Calculated properties

Crystal  Space group  Method  Remark  Result
Sc4Ni3Rh  Pmmm  DFT-r2SCAN  -  states at the Fermi level per eV per atom of its element (Sc 3d) 0.48; states at the Fermi level per eV per atom of its element (Ni 3d) 0.49; states at the Fermi level per eV per atom of its element (Rh 4d) 0.25
AuPt$_{2}$B  R$\bar{3}$m  DFT-r2SCAN  metallic, and in good metals electrons carry most of the heat  bulk over shear modulus 3.55; longitudinal sound speed 3.94 km/s; transverse sound speed 1.78 km/s; mean sound speed 2.01 km/s; Debye temperature 246 K; minimum lattice thermal conductivity 0.70 W/(m K)
Rh$_{5}$HfGe  P4/mmm  DFT-r2SCAN  -  unscreened plasma energy of free electrons 4.85 eV; least unscreened plasma energy over polarisations 4.79 eV; lowest plasmon 22.06 eV; plasmonic quality −ε1/ε2 at 633 nm 0.09; sunlight absorbed by an opaque piece 38 %; daylight through a 10 nm film 22 %
TcLa$_{7}$Br$_{12}$  R$\bar{3}$  DFT-HSE06  -  computed band gap 0.39 eV
RhMnTeO$_{6}$  P$\bar{3}$1c  r2SCAN+U  -  bulk modulus 116 GPa
CsRbZnSn  P21/m  DFT-r2SCAN  -  mean electron mass 0.99 m_e
ordered Hg$_{0.5}$Zn$_{0.5}$S  Cm  DFT-r2SCAN  -  bulk over shear modulus 2.91; longitudinal sound speed 4.02 km/s; transverse sound speed 1.95 km/s; mean sound speed 2.19 km/s; Debye temperature 231 K; minimum lattice thermal conductivity 0.55 W/(m K)
SrAl4S7  Pmn21  DFT-r2SCAN  -  hole mass (along c) 2.4 m_e; hole mass (along b) 4.2 m_e; hole mass (along a) 9.5 m_e
AlMg$_{2}$La$_{5}$  I4/mmm  DFT-r2SCAN  -  energy of formation -0.10 eV/atom
Mg$_{2}$La$_{3}$Ca  P4/mmm  DFT-r2SCAN  -  quadrupole coupling size (Mg) 0.421 MHz; highest NQR line (Mg) 0.126 MHz
IrNiW$_{2}$  Pmm2  DFT-r2SCAN  metallic, and in good metals electrons carry most of the heat  electronic thermal conductivity by Wiedemann Franz at 300 K 44 W/(m K); bulk over shear modulus 2.22; longitudinal sound speed 5.31 km/s; transverse sound speed 2.81 km/s; mean sound speed 3.15 km/s; Debye temperature 388 K; minimum lattice thermal conductivity 1.0 W/(m K)
C$_{14}$H$_{12}$N$_{2}$O$_{4}$S  P2$_{1}$  r2SCAN+rVV10  -  energy above hull 372 meV/atom; cohesive energy 4.94 eV/atom; density 1.55 g/cm³
Cd$_{5}$MgCl$_{12}$  C2/m  r2SCAN+rVV10  -  electrons per atom (filled shells, Cd 4d) 10; band centre from the valence band top (filled shells, Cd 4d) -6.35 eV; electrons per atom (filled shells, Cl 3p) 5.7; band centre from the valence band top (filled shells, Cl 3p) -1.37 eV
SnCa$_{4}$Se$_{5}$  C2/m  r2SCAN+rVV10  -  field gradient Vzz (Sn) 0.50 ×10²¹ V/m²; field gradient's asymmetry (Sn) 0.49
UPb$_{2}$Li$_{3}$S$_{6}$  C2/m  DFT-r2SCAN  -  energy above hull 12 meV/atom; cohesive energy 4.07 eV/atom; density 5.32 g/cm³; formation energy with spin-orbit coupling -1.239 eV/atom
Y4TeSe2S  P2/m  DFT-r2SCAN  -  shear modulus 36.4 GPa; Young's modulus 94.6 GPa; Poisson ratio 0.30; density 5.66 g/cm³; hydrostatic bulk modulus 78.4 GPa; universal anisotropy index 2.6